Computed values

CaAgSeCl (space group R-3m, No. 166), ε_biax = +3% in the (0001) plane
functional: optB88-vdW
average volume per atom: 24.3 Å3/atom